DFT results

crystal  symmetry  functional  result
Cu2Co7Zr3  R-3m, rhombohedral  DFT (r2SCAN)  mean Bader basin volume (Zr) 13.8 Å³; mean Bader basin volume (Co) 13.6 Å³; mean Bader basin volume (Cu) 12.9 Å³
ZnRh3Ti2  P4/mmm, tetragonal  DFT (r2SCAN)  mean Bader basin volume (Ti) 9.1 Å³; mean Bader basin volume (Rh) 18.6 Å³; mean Bader basin volume (Zn) 11.6 Å³
ordered Sr0.4Ca0.6GaSi  P-6m2, hexagonal  DFT (r2SCAN)  mean Bader basin volume (Sr) 20.0 Å³; mean Bader basin volume (Ca) 14.4 Å³; mean Bader basin volume (Ga) 23.1 Å³; mean Bader basin volume (Si) 27.5 Å³
TiNb4Mo3  Pmmm  DFT (r2SCAN)  mean Bader basin volume (Ti) 11.7 Å³; mean Bader basin volume (Nb) 16.5 Å³; mean Bader basin volume (Mo) 19.0 Å³
Np3CrRb3Se8  R-3m, rhombohedral  r2SCAN+rVV10  mean Bader basin volume (Rb) 28.7 Å³; mean Bader basin volume (Cr) 12.0 Å³; mean Bader basin volume (Np) 21.4 Å³; mean Bader basin volume (Se) 36.5 Å³
GaAuSe2  I-42m, tetragonal  r2SCAN+rVV10  mean Bader basin volume (Au) 27.7 Å³; mean Bader basin volume (Ga) 14.3 Å³; mean Bader basin volume (Se) 30.6 Å³
Mg2NF  R-3m, rhombohedral  DFT (r2SCAN)  mean Bader basin volume (Mg) 5.1 Å³; mean Bader basin volume (N) 18.4 Å³; mean Bader basin volume (F) 15.4 Å³
Ir2CeP2  P4/nmm, tetragonal  DFT (r2SCAN)  mean Bader basin volume (Ce) 18.1 Å³; mean Bader basin volume (Ir) 18.3 Å³; mean Bader basin volume (P) 14.0 Å³
Mg3Pt12Ge  P4/mmm  DFT (r2SCAN)  mean Bader basin volume (Mg) 4.9 Å³; mean Bader basin volume (Pt) 18.0 Å³; mean Bader basin volume (Ge) 11.9 Å³
FePd2Au  P4/mmm  DFT (r2SCAN)  mean Bader basin volume (Fe) 10.9 Å³; mean Bader basin volume (Pd) 15.7 Å³; mean Bader basin volume (Au) 17.9 Å³
InNiMg  P21/m, monoclinic  DFT (r2SCAN)  mean Bader basin volume (Mg) 7.6 Å³; mean Bader basin volume (Ni) 22.9 Å³; mean Bader basin volume (In) 26.4 Å³
Ga3ZnON3  P1, triclinic  DFT (r2SCAN)  mean Bader basin volume (Zn) 10.6 Å³; mean Bader basin volume (Ga) 9.2 Å³; mean Bader basin volume (O) 12.7 Å³; mean Bader basin volume (N) 13.7 Å³